Computed values

Zr2PtNiSn2 in R3m (-3% uniaxial strain along [1-100]) was studied in DFT-r2SCAN (remark: doubtful), where its electron effective mass equals 0.98 m_e.
layered LiCoO2 in R-3m ((11-20) in-plane biaxial strain of -1.5%) was studied in DFT-PBE, where its electron effective mass equals 1.60 m_e.
Within DFT-r2SCAN, ordered ZnSn0.5Ge0.5O3 in R3 ((0001) in-plane biaxial strain of -1.5%) is found to have an electron effective mass of 0.22 m_e.
Within DFT-PBE, CsPbCl2I in Pmmm is found to have an electron effective mass of 0.67 m_e.
Ga2AlBN4 in Pm was studied in DFT-PBEsol, where its electron effective mass equals 0.31 m_e.
ordered Zn0.5Cd0.5Se in P3m1 was studied in LDA+U, where its electron effective mass equals 0.08 m_e.
Within DFT-PBEsol, Y3ScO6 in R3 ((10-10) biaxial strain, ε∥ = +1%, ε⊥ = 0) is found to have an electron effective mass of 0.64 m_e.
Within DFT-PBEsol, Cs2Pb2Br3I3 in Pmmm (at 0.5 GPa) is found to have an electron effective mass of 0.14 m_e.
LiAgH2 in Pmn2_1 was studied in DFT (LDA), where its electron effective mass equals 0.23 m_e.
Pb2GeTe3 in P3m1 was studied in DFT-PBEsol, where its electron effective mass equals 0.13 m_e.
Within DFT-PBEsol, KSrCO3F in P-6m2 (-1% biaxial strain in the (0001) plane) is found to have an electron effective mass of 0.59 m_e.
Sr3Ti2ZrO9 in P4/mmm was studied in DFT-PBE, where its electron effective mass equals 0.66 m_e.
YGa2N3 in C2/c (on the lattice of YSc2N3) was studied in mBJ, where its electron effective mass equals 0.18 m_e.
Within DFT-PBE, anduoite (RuAs2) is found to have an electron effective mass of 0.80 m_e.
GdScO3 in P3m1 was studied in DFT-PBEsol (remark: doubtful), where its electron effective mass equals 2.22 m_e.
Within DFT-PBEsol, ordered Zr0.75Hf0.25O2 in P-4m2 is found to have an electron effective mass of 0.81 m_e.